DFT results

r²SCAN on HSE06 geometries run on baddeleyite (zirconium(IV) oxide), complex of Zr-site Ta and O-site Cl, charge -1, spin 1/2, on the O site with 3 Zr at a mean 2.09 Å, about C1 symmetry, nucleus: Zr with 7 O at 2.07 to 2.30 Å, 3.39 Å from the atom with the most spin (remark: hardly checked against measurements for such a metal; this charge is never the stable one; the isotropic part is numerically unsure by about 3 MHz; the isotropic part lacks core polarization; in a test radical the isotropic part was over 25% off the all-electron value) finished: isotropic ⁹¹Zr hyperfine coupling a = -5.53 MHz
r²SCAN on HSE06 geometries run on hafnium zirconate (HfZrO4) [#7], complex of H at an interstitial site and Hf-site W, polar orthorhombic phase, Hf and Zr in alternate (001) planes, charge 0, spin 1/2, about C1 symmetry, nucleus: Zr with 7 O at 2.04 to 2.26 Å, 3.49 Å from the atom with the most spin (remark: hardly checked against measurements for such a metal; the isotropic part is numerically unsure by about 3 MHz; the isotropic part lacks core polarization; in a test radical the isotropic part was over 25% off the all-electron value) finished: isotropic ⁹¹Zr hyperfine coupling a = -8.48 MHz
hybrid DFT (HSE06) run on ZrSiO4 [I41/amd], Al on Si's site next to Al on Si's site, charge -1, spin 1/2, about Cs symmetry, nucleus: Zr with 8 O at 2.11 to 2.34 Å, 2.34 Å from the atom with the most spin (remark: this charge is never the stable one; the isotropic part is numerically unsure by about 3 MHz; the isotropic part lacks core polarization) finished: isotropic ⁹¹Zr hyperfine coupling a = 6.75 MHz